DFT results

Formula; Case; Functional; Remark; Q − Q_self for the vacancy hop, with Ru as the self-diffusing atom (barrier difference less binding) [eV]
Na atom occupying an Ru site in amorphous Ru80P20; mean of the per-site values; RPBE on r²SCAN geometries; "the same calculation in r2SCAN missed its lab check; a learned potential made the glass; only 1 site gave a value; sites were chosen for an easy hop of the host's atom"; -1.81
Sb atom occupying an Ru site in amorphous Ru50Ti50; mean of the per-site values; DFT (r2SCAN); "this method missed its lab check; a learned potential made the glass; some hops end in hardly any well; sites were chosen for an easy hop of the host's atom"; -0.65